1. amorphous In-Ga-Zn oxide (In:Ga:Zn = 4:2:3), O atom (bonded to 1 In, 1 Ga and 2 Zn; 2.99 Å from the defect) at an O vacancy (charge 0; the missing O was bonded to 2 In and 1 Ga; nearest metals Ga at 1.4 Å, In at 1.8 Å, In at 2.3 Å, Zn at 2.7 Å and Zn at 3.4 Å): r2SCAN meta-GGA (remark: not checked against measurements; a learned potential made the glass; with the core hole its sign may differ) initial-state ΔBE(O 1s) vs. the O mean in the defect-free film 0.24 eV, initial-state chemical shift of the O 1s XPS binding energy from the same atom's defect-free value 0.01 eV
2. amorphous In-Ga-Zn-O (In:Ga:Zn = 1:3:6), O atom (bonded to 1 In and 3 Zn; 3.90 Å from the defect) at interstitial H (charge -1; as a hydroxyl; nearest metals Ga at 2.4 Å, Zn at 2.6 Å, In at 2.7 Å, In at 2.7 Å and Zn at 3.0 Å): r2SCAN meta-GGA (remark: not checked against measurements; a learned potential made the glass; metals trap two of the electrons, and in HSE06 such forms are almost never as stable as charge +1; without the cell's charged background, about 0.2 eV higher per unit of positive charge; with the core hole its sign may differ) initial-state ΔBE(O 1s) vs. the O mean in the defect-free film 0.26 eV, initial-state chemical shift of the O 1s XPS binding energy from the same atom's defect-free value 0.12 eV
3. amorphous InGaZnO4 of low density (5.53 g/cm³), O atom (bonded to 1 Ga and 3 Zn; 3.05 Å from the defect) at an O vacancy holding two H (charge 0; as two H on metals; the missing O was bonded to 1 In and 2 Ga; nearest metals Ga at 1.6 Å, In at 2.2 Å, Ga at 2.5 Å, Zn at 2.9 Å and Ga at 3.6 Å): r2SCAN meta-GGA (remark: not checked against measurements; a learned potential made the glass; with the core hole its sign may differ) initial-state ΔBE(O 1s) vs. the O mean in the defect-free film 1.07 eV, initial-state chemical shift of the O 1s XPS binding energy from the same atom's defect-free value -0.10 eV
4. amorphous In-Ga-Zn-O (In:Ga:Zn = 3:1:2), O atom (bonded to 3 In and 1 Zn; 2.78 Å from the defect) at interstitial H (charge -1; as a hydroxyl; nearest metals In at 2.3 Å, In at 2.4 Å, In at 2.4 Å, In at 2.8 Å and In at 2.9 Å): r2SCAN meta-GGA (remark: not checked against measurements; a learned potential made the glass; it may ionize in a larger cell; metals trap two of the electrons, and in HSE06 such forms are almost never as stable as charge +1; without the cell's charged background, about 0.2 eV higher per unit of positive charge; with the core hole its sign may differ) initial-state ΔBE(O 1s) vs. the O mean in the defect-free film -0.48 eV, initial-state chemical shift of the O 1s XPS binding energy from the same atom's defect-free value 0.05 eV
5. amorphous In-Ga-Zn-O (In:Ga:Zn = 2:1:1), O atom (neighbours Zn at 1.82 Å (which has 3 O), In at 2.11 Å (6 O), In at 2.21 Å (5 O), In at 2.36 Å (5 O); 2.58 Å from the defect) at an O vacancy holding two H (charge 0; as two H on metals; the missing O was bonded to 3 In and 1 Zn; nearest metals In at 2.0 Å, In at 2.2 Å, In at 2.3 Å, Zn at 3.1 Å and Ga at 3.6 Å): r2SCAN meta-GGA (remark: not checked against measurements; a learned potential made the glass; with the core hole its sign may differ) initial-state ΔBE(O 1s) vs. the O mean in the defect-free film 0.46 eV, initial-state chemical shift of the O 1s XPS binding energy from the same atom's defect-free value 0.52 eV
6. amorphous In-Ga-Zn-O (In:Ga:Zn = 5:1:6), O atom (bonded to 2 In, 1 Ga and 1 Zn; 3.22 Å from the defect) at interstitial H (charge -1; as H on metal; nearest metals In at 1.9 Å, Zn at 1.9 Å, Zn at 3.0 Å, In at 3.1 Å and In at 3.3 Å): r2SCAN meta-GGA (remark: not checked against measurements; a learned potential made the glass; usually not the lowest form at this charge; without the cell's charged background, about 0.2 eV higher per unit of positive charge; with the core hole its sign may differ) initial-state ΔBE(O 1s) vs. the O mean in the defect-free film 0.21 eV, initial-state chemical shift of the O 1s XPS binding energy from the same atom's defect-free value -0.04 eV
7. In-Zn-O in the amorphous phase (In:Zn at. ratio 1:3), O atom (bonded to 2 In and 2 Zn; 3.18 Å from the defect) at an O vacancy (charge 0; the missing O was bonded to 2 In and 1 Zn; nearest metals Zn at 1.6 Å, In at 1.9 Å, In at 2.3 Å, Zn at 2.7 Å and Zn at 3.1 Å): r2SCAN meta-GGA (remark: not checked against measurements; a learned potential made the glass; it may ionize in a larger cell; with the core hole its sign may differ) initial-state ΔBE(O 1s) vs. the O mean in the defect-free film 0.12 eV, initial-state chemical shift of the O 1s XPS binding energy from the same atom's defect-free value 0.00 eV
8. Ga-Zn-O in the amorphous phase (Ga:Zn at. ratio 1:5), O atom (bonded to 1 Ga and 3 Zn; 3.40 Å from the defect) at interstitial H (charge +1; as a hydroxyl; nearest metals Zn at 2.4 Å, Zn at 2.4 Å, Zn at 2.6 Å, Zn at 2.8 Å and Zn at 2.8 Å): r2SCAN meta-GGA (remark: not checked against measurements; a learned potential made the glass; includes a lasting rearrangement of the glass; without the cell's charged background, about 0.2 eV higher per unit of positive charge; with the core hole its sign may differ) initial-state ΔBE(O 1s) vs. the O mean in the defect-free film 0.71 eV, initial-state chemical shift of the O 1s XPS binding energy from the same atom's defect-free value 0.34 eV
9. amorphous In-Ga-Zn-O (In:Ga:Zn = 5:1:3), O atom (bonded to 2 In and 1 Ga; 2.90 Å from the defect) at an O vacancy holding one H (charge +1; as H on metal; the missing O was bonded to 3 In and 1 Zn; nearest metals In at 1.9 Å, In at 2.5 Å, In at 2.5 Å, Zn at 2.6 Å and In at 3.3 Å): r2SCAN meta-GGA (remark: not checked against measurements; a learned potential made the glass; includes a lasting rearrangement of the glass; without the cell's charged background, about 0.2 eV higher per unit of positive charge; with the core hole its sign may differ) initial-state ΔBE(O 1s) vs. the O mean in the defect-free film -0.03 eV, initial-state chemical shift of the O 1s XPS binding energy from the same atom's defect-free value 0.08 eV
10. amorphous In-Ga-Zn oxide (In:Ga:Zn = 1:3:2), O atom (bonded to 1 In, 2 Ga and 1 Zn; to 2 Ga and 1 Zn without the defect; 3.67 Å from the defect) at an O vacancy holding two H (charge 0; as two H on metals; the missing O was bonded to 2 In, 1 Ga and 1 Zn; nearest metals In at 1.6 Å, Ga at 1.8 Å, Zn at 2.7 Å, In at 3.3 Å and Ga at 3.8 Å): r2SCAN meta-GGA (remark: not checked against measurements; a learned potential made the glass; the structure isn't a minimum in HSE06; includes a lasting rearrangement of the glass; with the core hole its sign may differ) initial-state ΔBE(O 1s) vs. the O mean in the defect-free film 0.53 eV, initial-state chemical shift of the O 1s XPS binding energy from the same atom's defect-free value 0.48 eV
11. monoclinic HfO2(010) between W(110) electrodes, model's only O atom bonded to two W and one Hf in the monoclinic HfO2(010) in a stack: PBEsol on r2SCAN geometries (remark: atoms' shifts narrowly missed their lab check; one small model of the interface; the shift's zero is unsure by a few tenths of an eV) initial-state O 1s binding-energy shift (relative to the mean line 3 to 5.5 Å from the metal in the monoclinic HfO2(010)) 0.39 eV
12. amorphous In2O3, O atom (bonded to 3 In; to 4 In without the defect; 2.42 Å from the defect) at an O vacancy holding two H (charge 0; as two H on metals; the missing O was bonded to 4 In; nearest metals In at 1.8 Å, In at 2.4 Å, In at 2.5 Å, In at 3.1 Å and In at 3.7 Å): r2SCAN meta-GGA (remark: not checked against measurements; a learned potential made the glass; with the core hole its sign may differ) initial-state ΔBE(O 1s) vs. the O mean in the defect-free film -0.25 eV, initial-state chemical shift of the O 1s XPS binding energy from the same atom's defect-free value -0.39 eV
13. amorphous In-Ga-Zn-O (In:Ga:Zn = 2:2:1), O atom (bonded to 3 Ga; 2.62 Å from the defect) at interstitial H (charge -1; as H on metal; nearest metals In at 2.0 Å, Ga at 2.1 Å, In at 2.2 Å, Ga at 2.6 Å and Ga at 3.0 Å): r2SCAN meta-GGA (remark: not checked against measurements; a learned potential made the glass; usually not the lowest form at this charge; without the cell's charged background, about 0.2 eV higher per unit of positive charge; with the core hole its sign may differ) initial-state ΔBE(O 1s) vs. the O mean in the defect-free film 0.25 eV, initial-state chemical shift of the O 1s XPS binding energy from the same atom's defect-free value -0.18 eV
14. In-Zn-O in the amorphous phase (In:Zn at. ratio 1:5), O atom (bonded to 4 Zn; 3.61 Å from the defect) at an O vacancy holding one H (charge +1; as H on metal; the missing O was bonded to 1 In and 4 Zn; nearest metals Zn at 1.8 Å, Zn at 2.2 Å, In at 2.2 Å, Zn at 2.6 Å and Zn at 2.7 Å): r2SCAN meta-GGA (remark: not checked against measurements; a learned potential made the glass; without the cell's charged background, about 0.2 eV higher per unit of positive charge; with the core hole its sign may differ) initial-state ΔBE(O 1s) vs. the O mean in the defect-free film -0.42 eV, initial-state chemical shift of the O 1s XPS binding energy from the same atom's defect-free value -0.24 eV
15. In-Ga-O in the amorphous phase (In:Ga at. ratio 2:1), O atom (bonded to 3 In; 2.98 Å from the defect) at interstitial H (charge -1; as H on metal; nearest metals Ga at 1.8 Å, In at 1.8 Å, In at 2.9 Å, Ga at 3.0 Å and Ga at 3.3 Å): r2SCAN meta-GGA (remark: not checked against measurements; a learned potential made the glass; usually not the lowest form at this charge; without the cell's charged background, about 0.2 eV higher per unit of positive charge; with the core hole its sign may differ) initial-state ΔBE(O 1s) vs. the O mean in the defect-free film -0.29 eV, initial-state chemical shift of the O 1s XPS binding energy from the same atom's defect-free value 0.10 eV
16. amorphous In-Ga-Zn oxide (In:Ga:Zn = 2:1:2), O atom (bonded to 1 In, 1 Ga and 1 Zn; 3.34 Å from the defect) at an O vacancy holding two H (charge +2; as one H on metal and a hydroxyl; the missing O was bonded to 2 In, 1 Ga and 1 Zn; nearest metals Zn at 1.9 Å, In at 2.2 Å, Ga at 2.4 Å, In at 2.6 Å and Zn at 3.2 Å): r2SCAN meta-GGA (remark: not checked against measurements; a learned potential made the glass; without the cell's charged background, about 0.2 eV higher per unit of positive charge; with the core hole its sign may differ) initial-state ΔBE(O 1s) vs. the O mean in the defect-free film 0.47 eV, initial-state chemical shift of the O 1s XPS binding energy from the same atom's defect-free value 0.44 eV
17. In-Zn-O in the amorphous phase (In:Zn at. ratio 5:1), O atom (bonded to 3 In and 1 Zn; to 3 In without the defect; 2.71 Å from the defect) at interstitial H (charge -1; as H on metal; nearest metals In at 1.9 Å, In at 2.0 Å, In at 2.7 Å, In at 2.9 Å and In at 3.4 Å): r2SCAN meta-GGA (remark: not checked against measurements; a learned potential made the glass; usually not the lowest form at this charge; includes a lasting rearrangement of the glass; without the cell's charged background, about 0.2 eV higher per unit of positive charge; with the core hole its sign may differ) initial-state ΔBE(O 1s) vs. the O mean in the defect-free film -0.31 eV, initial-state chemical shift of the O 1s XPS binding energy from the same atom's defect-free value -0.04 eV
18. Ga₂O₃ (amorphous), O atom (bonded to 4 Ga; 3.49 Å from the defect) at interstitial H (charge -1; as a hydroxyl; nearest metals Ga at 2.0 Å, Ga at 2.5 Å, Ga at 2.5 Å, Ga at 3.1 Å and Ga at 3.7 Å): r2SCAN meta-GGA (remark: not checked against measurements; a learned potential made the glass; metals trap two of the electrons, and in HSE06 such forms are almost never as stable as charge +1; without the cell's charged background, about 0.2 eV higher per unit of positive charge; with the core hole its sign may differ) initial-state ΔBE(O 1s) vs. the O mean in the defect-free film -0.25 eV, initial-state chemical shift of the O 1s XPS binding energy from the same atom's defect-free value -0.45 eV
19. Ga-Zn-O in the amorphous phase (Ga:Zn at. ratio 2:1), O atom (bonded to 2 Ga and 1 Zn; 3.20 Å from the defect) at an O vacancy holding two H (charge +2; as one H on metal and a hydroxyl; the missing O was bonded to 3 Ga; nearest metals Ga at 1.6 Å, Ga at 2.0 Å, Ga at 2.7 Å, Ga at 3.4 Å and Ga at 3.4 Å): r2SCAN meta-GGA (remark: not checked against measurements; a learned potential made the glass; includes a lasting rearrangement of the glass; without the cell's charged background, about 0.2 eV higher per unit of positive charge; with the core hole its sign may differ) initial-state ΔBE(O 1s) vs. the O mean in the defect-free film 0.22 eV, initial-state chemical shift of the O 1s XPS binding energy from the same atom's defect-free value -0.15 eV
20. In-Zn-O in the amorphous phase (In:Zn at. ratio 1:1), O atom (bonded to 2 In and 1 Zn; 2.69 Å from the defect) at an O vacancy holding one H (charge +1; as H on metal; the missing O was bonded to 2 In and 1 Zn; nearest metals Zn at 1.9 Å, In at 1.9 Å, In at 2.1 Å, Zn at 3.4 Å and Zn at 3.5 Å): r2SCAN meta-GGA (remark: not checked against measurements; a learned potential made the glass; without the cell's charged background, about 0.2 eV higher per unit of positive charge; with the core hole its sign may differ) initial-state ΔBE(O 1s) vs. the O mean in the defect-free film -0.01 eV, initial-state chemical shift of the O 1s XPS binding energy from the same atom's defect-free value 0.39 eV
21. In-Ga-O in the amorphous phase (In:Ga at. ratio 1:1), O atom (bonded to 1 In and 2 Ga; 3.66 Å from the defect) at interstitial H (charge -1; as H on metal; nearest metals In at 1.8 Å, Ga at 2.3 Å, Ga at 2.9 Å, In at 3.0 Å and Ga at 3.2 Å): r2SCAN meta-GGA (remark: not checked against measurements; a learned potential made the glass; usually not the lowest form at this charge; without the cell's charged background, about 0.2 eV higher per unit of positive charge; with the core hole its sign may differ) initial-state ΔBE(O 1s) vs. the O mean in the defect-free film -0.04 eV, initial-state chemical shift of the O 1s XPS binding energy from the same atom's defect-free value -0.05 eV
22. amorphous In-Ga-Zn-O (In:Ga:Zn = 1:1:2), O atom (bonded to 4 Zn; 3.31 Å from the defect) at an O vacancy (charge 0; the missing O was bonded to 1 Ga and 2 Zn; nearest metals Ga at 1.5 Å, Zn at 1.6 Å, Zn at 1.7 Å, Zn at 3.2 Å and Ga at 3.3 Å): r2SCAN meta-GGA (remark: not checked against measurements; a learned potential made the glass; with the core hole its sign may differ) initial-state ΔBE(O 1s) vs. the O mean in the defect-free film 0.08 eV, initial-state chemical shift of the O 1s XPS binding energy from the same atom's defect-free value -0.07 eV
23. Ga-Zn-O in the amorphous phase (Ga:Zn at. ratio 1:2), O atom (bonded to 1 Ga and 3 Zn; 3.49 Å from the defect) at interstitial H (charge -1; as a hydroxyl; nearest metals Zn at 2.3 Å, Zn at 2.4 Å, Ga at 2.6 Å, Ga at 2.6 Å and Ga at 2.9 Å): r2SCAN meta-GGA (remark: not checked against measurements; a learned potential made the glass; metals trap two of the electrons, and in HSE06 such forms are almost never as stable as charge +1; without the cell's charged background, about 0.2 eV higher per unit of positive charge; with the core hole its sign may differ) initial-state ΔBE(O 1s) vs. the O mean in the defect-free film 0.30 eV, initial-state chemical shift of the O 1s XPS binding energy from the same atom's defect-free value -0.08 eV
24. amorphous In-Ga-Zn oxide (In:Ga:Zn = 3:1:1), O atom (bonded to 3 In and 1 Zn; 2.80 Å from the defect) at interstitial H (charge -1; as H on metal; nearest metals In at 1.8 Å, In at 2.2 Å, Ga at 2.9 Å, In at 3.0 Å and Zn at 3.7 Å): r2SCAN meta-GGA (remark: not checked against measurements; a learned potential made the glass; usually not the lowest form at this charge; includes a lasting rearrangement of the glass; without the cell's charged background, about 0.2 eV higher per unit of positive charge; with the core hole its sign may differ) initial-state ΔBE(O 1s) vs. the O mean in the defect-free film -0.13 eV, initial-state chemical shift of the O 1s XPS binding energy from the same atom's defect-free value -0.14 eV
25. amorphous In-Ga-Zn-O (In:Ga:Zn = 1:1:4), O atom (bonded to 2 In and 1 Zn; to 2 In and 2 Zn without the defect; 3.54 Å from the defect) at interstitial H (charge -1; as a hydroxyl; nearest metals Ga at 2.5 Å, Zn at 2.7 Å, In at 2.8 Å, Ga at 3.4 Å and Zn at 3.6 Å): r2SCAN meta-GGA (remark: not checked against measurements; a learned potential made the glass; metals trap two of the electrons, and in HSE06 such forms are almost never as stable as charge +1; includes a lasting rearrangement of the glass; without the cell's charged background, about 0.2 eV higher per unit of positive charge; with the core hole its sign may differ) initial-state ΔBE(O 1s) vs. the O mean in the defect-free film -1.10 eV, initial-state chemical shift of the O 1s XPS binding energy from the same atom's defect-free value -1.02 eV
26. amorphous In-Ga-Zn-O (In:Ga:Zn = 10:1:1), O atom (bonded to 4 In; 2.99 Å from the defect) at an O vacancy holding one H (charge -1; as H on metal; the missing O was bonded to 3 In; nearest metals In at 2.1 Å, In at 2.2 Å, In at 2.4 Å, Ga at 2.9 Å and In at 3.5 Å): r2SCAN meta-GGA (remark: not checked against measurements; a learned potential made the glass; it may ionize in a larger cell; metals trap two of the electrons, and in HSE06 such forms are almost never as stable as charge +1; includes a lasting rearrangement of the glass; without the cell's charged background, about 0.2 eV higher per unit of positive charge; with the core hole its sign may differ) initial-state ΔBE(O 1s) vs. the O mean in the defect-free film 0.23 eV, initial-state chemical shift of the O 1s XPS binding energy from the same atom's defect-free value 0.10 eV